At the optB86b-vdW level, LiOH·H2O (C2/m) shows a magnetic moment of 0.00 μB per atom. At the r²SCAN+D4 level, P4O6S4 (I-4c2) shows a magnetic moment of 0.00 μB per atom. At the r2SCAN meta-GGA level, CuB5Se4 (I-4) shows a magnetic moment of 0.00 μB per atom. According to r2SCAN meta-GGA, Li4Sc2MgB2 (P-6m2) has a magnetic moment of 0.06 μB per atom. At the r²SCANh level, Ba2ZnSe2F2 (P-4m2) shows a magnetic moment of 0.00 μB per atom. At the r²SCAN+rVV10 level, CuNbS3 (Pnma) shows a magnetic moment of 0.00 μB per atom. According to r²SCAN+rVV10, W2Te3S (Pm) has a magnetic moment of 0.00 μB per atom. According to r2SCAN meta-GGA, CuFeS2 (I-42d) has a magnetic moment of 0.00 μB per atom.